First-principles data

crystal; space group; functional; result
tetragonal Rh-Zn compound RhZn₃; I4/mmm; r2SCAN; "average Bader charge of Rh -0.70 e; average Bader charge of Zn 0.23 e"
orthorhombic nickel iridium boride Ni₂IrB; Cmcm; r2SCAN; heat of formation -0.2 eV/atom